Calculated properties

According to HSE06, monoclinic silver metaborate (C2/m) has a V/N of 12.7 Å3/atom. At the BLYP level, tetragonal CaVO2H (P4/mmm) (remark: not the ground state; doubtful) shows a calculated bandgap of 0.00 eV. According to HSE06, tetragonal MnZnSn (P4/nmm) (remark: not the ground state) has a DOS within ~0.2 eV of EF of 0.312 states/eV per atom, a DOS spin polarization near EF of -19.00 % and a largest local magnetic moment (spin contribution) of 4.259 Bohr magnetons. At the WC level, tetragonal PtNi2Co3 (P4/mmm) shows a DOS within ~0.2 eV of EF of 1.236 states/eV per atom, a DOS spin polarization near EF of -73.39 % and a largest local magnetic moment (spin contribution) of 1.742 Bohr magnetons.